Computed values

Q: What does LAK on r2SCAN geometries give for an O atom (bonded to 2 In, 1 Ga and 1 Zn; 3.11 Å from the defect) at an O vacancy holding one H (charge +1; as H on metal; the missing O was bonded to 1 Ga and 3 Zn; nearest metals Zn at 1.8 Å, Zn at 1.9 Å, Zn at 2.6 Å, Ga at 3.0 Å and In at 3.4 Å) in amorphous InGaZnO4 (remark: such values missed their lab check; a learned potential made the glass)?
A: The C_Q(¹⁷O) is -2.86 MHz.